the Bethe-Salpeter equation (on r²SCAN's bands) run on C16H20B2N2 [P-1] finished: Eb^BSE (lowest singlet exciton) = 0.815 eV, first bright exciton energy above S1 = 0.000 meV, energy difference ΔE between the first non-dark singlet state and the lowest singlet state = 0.000 meV, total oscillator strength f_tot of the first bright exciton = 2.66 per nm³, first bright exciton's oscillator strength in its most strongly absorbed polarisation = 8.0 per nm³, energy of the lowest singlet exciton relative to the lowest triplet = 1368.4 meV
the Bethe-Salpeter equation (on r²SCAN's bands) run on Hf2TiO6 [Pbcn] finished: Eb^BSE (lowest singlet exciton) = 1.054 eV, first bright exciton energy above S1 = 187 meV, energy difference ΔE between the first non-dark singlet state and the lowest singlet state = 128 meV, total oscillator strength f_tot of the first bright exciton = 0.65 per nm³, first bright exciton's oscillator strength in its most strongly absorbed polarisation = 2.0 per nm³, energy of the lowest singlet exciton relative to the lowest triplet = 56.2 meV
the Bethe-Salpeter equation (on r²SCAN's bands) run on Sr2ScVO6 [Fm-3m] finished: Eb^BSE (lowest singlet exciton) = 0.671 eV, first bright exciton energy above S1 = 574 meV, energy difference ΔE between the first non-dark singlet state and the lowest singlet state = 574 meV, energy of the lowest singlet exciton relative to the lowest triplet = 157.2 meV
the Bethe-Salpeter equation (on r²SCAN's bands) run on Na2MgNb4O8 [R-3m], gap: G0W0 finished: Eb^BSE (lowest singlet exciton) = 0.276 eV, E(first bright exciton) − E(S1) = 34 meV, energy difference ΔE between the first non-dark singlet state and the lowest singlet state = 34 meV, total oscillator strength f_tot of the first bright exciton = 2.00 per nm³, first bright exciton's oscillator strength in its most strongly absorbed polarisation = 3.0 per nm³, energy of the lowest singlet exciton relative to the lowest triplet = 80.8 meV
the Bethe-Salpeter equation (on r²SCAN's bands) run on Ti2GeO6 [I4_1/amd], gap: G0W0 finished: Eb^BSE (lowest singlet exciton) = 0.401 eV, first bright exciton energy above S1 = 47 meV, energy difference ΔE between the first non-dark singlet state and the lowest singlet state = 47 meV, total oscillator strength f_tot of the first bright exciton = 0.96 per nm³, first bright exciton's oscillator strength in its most strongly absorbed polarisation = 1.4 per nm³, energy of the lowest singlet exciton relative to the lowest triplet = 13.2 meV
the Bethe-Salpeter equation (on r²SCAN's bands) run on thortveitite-type scandium digermanate, gap: G0W0 finished: Eb^BSE (lowest singlet exciton) = 1.177 eV, first bright exciton energy above S1 = 0.000 meV, energy difference ΔE between the first non-dark singlet state and the lowest singlet state = 0.000 meV, total oscillator strength f_tot of the first bright exciton = 0.33 per nm³, first bright exciton's oscillator strength in its most strongly absorbed polarisation = 1.0 per nm³, energy of the lowest singlet exciton relative to the lowest triplet = 49.5 meV
the Bethe-Salpeter equation (on r²SCAN's bands) run on Te4O9 [P-3] finished: Eb^BSE (lowest singlet exciton) = 0.686 eV, energy difference ΔE between the first non-dark singlet state and the lowest singlet state = 1 meV, energy of the lowest singlet exciton relative to the lowest triplet = 268.9 meV
the Bethe-Salpeter equation (on r²SCAN's bands) run on K3NbO4 [P2/c], gap: G0W0 finished: Eb^BSE (lowest singlet exciton) = 1.662 eV, first bright exciton energy above S1 = 77 meV, energy difference ΔE between the first non-dark singlet state and the lowest singlet state = 19 meV, total oscillator strength f_tot of the first bright exciton = 0.22 per nm³, first bright exciton's oscillator strength in its most strongly absorbed polarisation = 0.6 per nm³, energy of the lowest singlet exciton relative to the lowest triplet = 399.4 meV
the Bethe-Salpeter equation (on r²SCAN's bands) run on SnGeF6 [R-3] finished: Eb^BSE (lowest singlet exciton) = 1.018 eV, first bright exciton energy above S1 = 0.000 meV, energy difference ΔE between the first non-dark singlet state and the lowest singlet state = 0.000 meV, total oscillator strength f_tot of the first bright exciton = 6.58 per nm³, first bright exciton's oscillator strength in its most strongly absorbed polarisation = 19.7 per nm³, energy of the lowest singlet exciton relative to the lowest triplet = 1377.5 meV
the Bethe-Salpeter equation (on r²SCAN's bands) run on Sr2AlVO6 [Fm-3m] finished: Eb^BSE (lowest singlet exciton) = 0.747 eV, energy difference ΔE between the first non-dark singlet state and the lowest singlet state = 693 meV, energy of the lowest singlet exciton relative to the lowest triplet = 199.3 meV
the Bethe-Salpeter equation (on r²SCAN's bands) run on (NH4)2K10LiZn6RhF28 [P1] finished: Eb^BSE (lowest singlet exciton) = 4.206 eV, energy of the lowest singlet exciton relative to the lowest triplet = 598.6 meV
the Bethe-Salpeter equation (on r²SCAN's bands) run on Ba6CoSc2Ta3O18 [P-6m2] finished: Eb^BSE (lowest singlet exciton) = 1.772 eV, energy of the lowest singlet exciton relative to the lowest triplet = 586.8 meV, energy difference ΔE between the first non-dark singlet state and the lowest singlet state = 1204 meV